We ran ωB97X-D3(BJ) on the gas-phase ligand exchange MoH2Cp2 + AlH3 → MoH3Cp + AlH2Cp and found that its Mo-H distance (new bond, first product) is 1.71 Å, its Mayer bond order (MBO) of the newly formed Mo–H bond in the first product is 0.91, its Hirshfeld charge of Mo in the first product is 0.40 e, its interatomic distance R(Al-C) of the newly created bond in the second product is 2.23 Å, its Mayer bond order (MBO) of the newly formed Al–C bond in the second product is 1.88 and its Hirshfeld charge on Al in the second product is 0.40 e.

When the bimolecular gas-phase abstraction step H + HfI$_4$ → HfI$_3$ + HI is calculated with transition-state theory with Eckart tunneling on ωB97M-V//ωB97X-D3(BJ) (remark: not checked against measurements; a lower saddle may exist; part of the path wasn't followed, so the barrier may be higher; strong spin-orbit coupling is left out), the log10 of the reaction efficiency k/k$_{coll}$ at 100 °C in the high-pressure limit is -6.5, the log10 of the reaction efficiency k/k$_{coll}$ at 200 °C in the high-pressure limit is -5.2, the log10 of the reaction efficiency k/k$_{coll}$ at 300 °C in the high-pressure limit is -4.4 and the log10 of the reaction efficiency k/k$_{coll}$ at 400 °C in the high-pressure limit is -3.9.

When a surface Mo atom (bonded to O and 10 Mo, and to C of the adsorbate; 1.0 Å below the adsorbate-free surface's top heavy atom) beside reacted ZnEt2 (split into C2H5Zn (on Mo) and C2H5 (on Mo)) on Mo(110) surface with a 1/2 ML (2×1) oxygen overlayer in threefold sites (coverage 0.89 per nm²) is calculated with PBEsol ΔSCF on r2SCAN+rVV10 geometries (remark: its lab check passed, but had no case like this; other products may be lower), the Mo 3d5/2 core-electron binding energy (CEBE) from E$_F$ on a scale anchored to one measured line is 228.09 eV and the ΔE$_B$(Mo 3d5/2) relative to the substrate line is 0.20 eV.

We ran r2SCAN+rVV10 with HSE06 band edges on titanium at the molybdenum position (Ti$_\text{Mo}$) in 2H-molybdenum diselenide (in the growth that favours it most, with chemical potentials relative to the elements of -3.93 eV for Ti and -2.27 eV for Mo) (remark: a lower state may be missing; not checked against measurements) and found that its E$_{form}$ at the VBM (q = 0) is 1.09 eV.

When an O atom (bonded to 3 In and 1 Zn; 3.18 Å from the defect) at an O vacancy holding one H (charge +1; as H on metal; the missing O was bonded to 1 In, 1 Ga and 1 Zn; nearest metals In at 1.7 Å, Ga at 2.1 Å, Zn at 2.2 Å, Zn at 2.8 Å and Ga at 3.0 Å) in amorphous InGaZnO4 (cooled at 3 K/ps) is calculated with r2SCAN meta-GGA (remark: such values missed their lab check; a learned potential made the glass), the ¹⁷O quadrupolar coupling constant C_Q is -1.65 MHz and the EFG asymmetry parameter η is 0.61.

When SiClN(CH$_3$)$_2$(ads) on TiSi$_2$(021) (C49 structure, Si termination, a < c < b) is calculated with rev-vdW-DF2, the sum of net atomic Bader charges over the adsorbate is -0.43 e, the ΔΦ upon adsorption (1 adsorbate per 1.36 nm²) is -0.56 eV and the highest unscaled harmonic adsorbate frequency ω$_{max}$ is 3021 cm^-1.

We ran r2SCAN+rVV10 on the reaction Cl* + H* → HCl(g) (recombinative desorption) at neighbouring atoms of two dimers in one row (Si-Cl and Si-H) on otherwise H-covered Si0.5Ge0.5(001)-2×1, strained to the lattice of Si (−2.0%) (2.36 nm² cell) (remark: one random arrangement of the alloy; the saddle may be that of another motion) and found that its transition-state interatomic distance of the Cl–H bond made in the reaction is 1.37 Å, its d(Si–H) at the TS (bond cleaved) is 2.11 Å, its d(Si–Cl) at the TS (bond cleaved) is 5.73 Å and its lower bound on the imaginary vibrational wavenumber of the transition state is 18 cm^-1.

We ran DD-r2SCAN on Br on O's site in α-Al2O3 (space group R-3c) (net spin 0 μB at charge +1 and 1 μB at charge 0) (remark: one charge is never the lowest (negative U); from an extrapolated curve; such values missed their lab check) and found that its energy released on relaxing charge state 0 from the equilibrium geometry of charge state +1 to its own is 2.93 eV.

When the electron-induced dipolar dissociation of gaseous IrF$_2$Cl into Cl⁻ and IrF$_2$⁺ is calculated with PBE0-D3(BJ)//ωB97X-D3(BJ) (remark: not checked against measurements), the thermochemical threshold at 0 K is 9.54 eV.

When interstitial O in a stack of monoclinic HfO2(010) between W(110) electrodes with 5.6 more O per nm² (9.7 Å from the electrode's outer plane at interface 1, in the monoclinic HfO2, 9.4×10¹³ per cm²) is calculated with LAK (remark: one site in one model), the charge state at the electrode Fermi level is -2 e, the number of electrons the electrode gains from the defect, from Bader analysis is -0.88 and the Bader effective charge of the O atom (negative = electrons gained) is -1.34 e.

When zinc at the tin position (Zn$_\text{Sn}$) in rutile tin dioxide (in its lowest form at each charge) is calculated with HSEsol (remark: not checked against measurements), the trace of the relaxation volume tensor for q = -2, E$_F$ at the VBM is 2.3 Å3, the ΔV$_{rel}$ (q = -2, E$_F$ = E$_C$) is -14.8 Å3, the dE_f/dε_∥ ((001) biaxial strain, tension positive, charge state -2, E$_F$ = E$_{VBM}$) is -58 meV/% and the dE_f/dε (uniaxial stress ∥ [100], tensile ε > 0, q = -2, E$_F$ = E$_{VBM}$) is -12 meV/%.

We ran ωB97X-D3(BJ) on gaseous ZrO(OH)⁺ (singlet, cation of: hydroxooxozirconium) and found that its net atomic charge of zirconium in the Hirshfeld scheme is 1.45 e, its Hirshfeld partial charge on the terminal oxygen bound to the central zirconium is -0.36 e and its sum of Hirshfeld atomic charges over the OH ligand is -0.09 e.

We ran a mean-field microkinetic model on RPBE//rev-vdW-DF2 (worse than guessing on published processes) on thermal ALD of PtSi on Si-terminated PtSi(011) (axes b < a < c) from Pt(MeCp)(CH3)3, then SiH2I2 (doses: 10 Pa for 2 s then 100 Pa for 10 s, with 5 s purges) (remark: this model missed its lab check; growth from the precursor alone may be false; the model has no sink for the precursor's carbon, so any that stays limits growth; saturation is unsure, as dense layers rebuild the surface; no growth of PtSi; that may be false, as this functional puts deposition too far uphill) and found that its net areal density of Pt atoms added per cycle at 100 °C is 0.00 atoms/nm², its net areal density of Si atoms added per cycle at 100 °C is 0.00 atoms/nm², its net areal density of Pt atoms added per cycle at 200 °C is 0.00 atoms/nm², its net areal density of Si atoms added per cycle at 200 °C is 0.00 atoms/nm², its net areal density of Pt atoms added per cycle at 300 °C is 0.00 atoms/nm² and its net areal density of Si atoms added per cycle at 300 °C is 0.00 atoms/nm².

When the reaction H2* + F* → HF* + H* on Si-terminated MnP-type RhSi(011) (axes b < a < c) is calculated with rev-vdW-DF2 (remark: this method missed its lab check; a lower path, on which other bonds change too, may exist), the barrier height from the separately adsorbed reactants is 1.52 eV.

When the gas-phase DI channel e⁻ + SFCl → 2e⁻ + SF⁺ + Cl is calculated with r2SCAN-D4//ωB97X-D3(BJ) (remark: not checked against measurements), the thermochemical threshold at 0 K is 12.88 eV.

When a Zn atom (bonded to 4 O; 3.69 Å from the defect) at an O vacancy (charge 0; the missing O was bonded to 2 Ga and 1 Zn; nearest metals Ga at 1.6 Å, Ga at 1.6 Å, Zn at 2.4 Å, Zn at 3.2 Å and Zn at 3.6 Å) in amorphous oxide with a metal composition of In:Ga:Zn = 1:1:2 is calculated with LAK on r2SCAN geometries (remark: such values missed their lab check; a learned potential made the glass; the sign means little, as η is near 1), the ⁶⁷Zn quadrupolar coupling constant C_Q is -23.9 MHz.